Compound	Symmetry	System	Method	Remark	Result	lab value
PdPtS4Cl4	P-1, No. 2	-	LDA	-	formation energy per atom -0.56 eV per atom	-
chalcopyrite cadmium tin arsenide	I-42d, No. 122	biaxially strained by +1.6% in the (110) plane	AM05	-	strain energy E_s 4.304 meV atom⁻¹; direction-averaged in-plane stress σ_ip (positive for tension) 1.526 GPa	-
In2AlGaSe4	P1	-	r2SCAN	-	V/N 27.9 Å³ per atom	-
ZnGa2Te2Se2	C2, No. 5	-	PBEsol	-	V/N 26.7 Å³ per atom	-
HfTiRu2	Fm-3m, No. 225	(001) in-plane biaxial strain of +2.4%, no out-of-plane cell relaxation	r2SCAN	-	avg. NN distance r_NN 2.774 Å; d_min(Hf–first shell) 2.774 Å; maximum first-shell bond length around hafnium 2.774 Å	-
La2Hf2O7 (lanthanum hafnium oxide)	C2/m, No. 12	-	r2SCAN	-	m_e* 0.53 m_e	-
Sc3NiGa3Ge2	P-62m, No. 189	-	PBEsol+DMFT	-	highest long-lived on-site d-electron moment in the paramagnetic (PM) phase 0.080 μB; max. instantaneous d moment 1.001 μB; m*/m_band 1.062	-
CsKSe	R-3m, No. 166	-	HISS	-	calculated energy gap 3.08 eV	-
VZn	P21/m, No. 11	-	PBEsol	-	electron-phonon resistivity at 300 K 32.9 μΩ-cm	-
HfNb2Mn3	P4/mmm	-	MS-PBEl	-	calculated energy gap 0.00 eV	-
LaCo2B2	I4/mmm, No. 139	biaxially strained by -1% in the (001) plane	r2SCAN	-	DOS within ~0.2 eV of E_F 0.427 states/eV per atom; direction-averaged Drude plasma frequency 3.899 eV; unscreened plasma energy in the basal plane 3.671 eV; bare c-axis plasma frequency ω_p,c 4.320 eV; direction-averaged resistivity scaling figure of merit (ρ_0λ) 14.19 10⁻¹⁶ Ω m²; (ρλ)_ab 15.75 10⁻¹⁶ Ω m²	-
CuBOSe	Cc	-	HISS+SOC	-	calculated minimum direct energy gap 3.124 eV	-
W3Cu2	I4/mmm, No. 139	-	rVV10	-	V/N 14.9 Å³ per atom	-
BaCu2Te2	P-3m1, No. 164	constrained to the SrCu2Te2 lattice	r2SCAN	-	softest optical mode frequency at q = 0 (negative if unstable) 46.01 cm⁻¹	-
Cs2PdO2	Cmc21, No. 36	-	r²SCAN+D3(BJ)-ATM	-	V/N 20.6 Å³ per atom	-
As2Se3	P-3m1	+2.4% biaxial strain in the (0001) plane	optB86b-vdW	-	strain energy E_s 9.193 meV atom⁻¹; direction-averaged in-plane stress σ_ip (positive for tension) 2.559 GPa	-
La2IrNi	R3m	-	vdW-DF2	-	formation energy per atom -0.61 eV per atom	-
MoNb2CN2	I4/mmm	-	PBEsol	-	formation energy per atom -0.78 eV per atom	-
BiAlPAs	R3m, No. 160	-	PBEsol	without LO-TO splitting	highest phonon wavenumber at q = 0 (without LO–TO splitting) 396 cm⁻¹	-
B2 PdAl	Pm-3m	+2.4% biaxial strain in the (001) plane, other dimensions held	HSE06	without LO-TO splitting	highest phonon wavenumber at q = 0 (without LO–TO splitting) 200 cm⁻¹	-
CsHgInBr6	P312, No. 149	-	PBEsol	-	stiffness matrix element C33 13.85 GPa; stiffness matrix element C44 4.88 GPa; Poisson's ratio (Voigt–Reuss–Hill average) 0.362; polycrystalline longitudinal sound velocity 2.060 km s⁻¹; v_t (polycrystal) 0.958 km s⁻¹; Θ_D (elastic) 94.78 K	-
Mo3N	P6322, No. 182	-	r2SCAN	-	V/N 13.1 Å³ per atom	-
4H hexagonal elemental silver	-	ε_[11-20] = -1.2%, uniaxial	MACE-MPA-0 (machine-learned potential)	-	softest optical mode frequency at q = 0 (negative if unstable) 44.03 cm⁻¹	-
ZnN6	P21/c	+1.5% uniaxial strain along [010], other dimensions held	r²SCAN+D3(BJ)	without LO-TO splitting	highest phonon wavenumber at q = 0 (without LO–TO splitting) 2279 cm⁻¹	-
V4MnOs5	Amm2, No. 38	-	PET-OMat-S (machine-learned potential)	-	V/N 13.9 Å³ per atom	-
MgGeO3 (magnesium metagermanate)	R32, No. 155	-	PBEsol	-	stiffness matrix element C33 352.1 GPa; stiffness matrix element C44 100.7 GPa; Poisson's ratio (Voigt–Reuss–Hill average) 0.265; polycrystalline longitudinal sound velocity 8.024 km s⁻¹; v_t (polycrystal) 4.538 km s⁻¹; Θ_D (elastic) 704.6 K	MgGeO3 (ilmenite structure, R-3): longitudinal speed of sound 7.97 km/s (polycrystal), transverse speed of sound 4.21 km/s (polycrystal)
Ga2CrN3	C2/m, No. 12	-	HSE06	-	magnetic moment 0.00 Bohr magnetons per atom	-
CuAlCOCl4	P-1, No. 2	+1% axial strain along [100] at fixed cross-section	LDA	-	calculated energy gap 3.62 eV	-
Rb2KTlI4	P2/m, No. 10	ε_[100] = -1.2%, uniaxial	DD-r²SCANH	-	calculated energy gap 5.56 eV	-
Sc4In3N7	R3m, No. 160	-	PBEsol	-	V/N 11.7 Å³ per atom	-
YSc2Ga2N5	R-3m	-	DD-r²SCANH	-	calculated minimum direct energy gap 2.793 eV	-
In7N2P4As	R3m, No. 160	-	PBEsol	-	V/N 22.8 Å³ per atom	-